First-principles data

Sc₃Ni₂Ag₃ [#189] was studied in r²SCAN, where its ε_1 at 633 nm equals -5.4 and its imaginary part of the dielectric function at 633 nm equals 14.

Within r²SCAN, BaNi₅Ga₃ [#63] is found to have an ε_1 at 633 nm of -7.9 and an imaginary part of the dielectric function at 633 nm of 18.